First-principles data

formula; space group; case; theory; result
SnZrBa2O6; Fm-3m; -; DFT-PBEsol; volume 14.3 Å³/atom
LiHS; Pmc21; Mn substituting for Li, 25% Mn; hybrid DFT (HSE06); "theoretical widest gap near the Fermi level 1.800 eV; theoretical gap between filled and empty levels 0.516 eV; net spin moment of the cell 4 μB; largest spin moment on one atom 4.019 μB"